Calculated properties

Si (Fd$\bar{3}$m), interstitial V at the perfect 60° dislocation, Burgers vector 1/2⟨110⟩, line along ⟨110⟩, glide plane (111), core structure: glide set, with a 5/7 ring and its core atoms paired along the line, one defect per 15.4 Å of line; r2SCAN meta-GGA; distance from V to its nearest atom (at the core, charge +1) 2.39 Å; Löwdin charge of V (at the core, charge +1) 0.56 e; Hirshfeld moment of V (at the core, charge +1) 1.53 μB; distance of its best site from the core's centre (charge +1) 5.1 Å; excess Voronoi volume of its best site in the clean core (charge +1) -4.3 %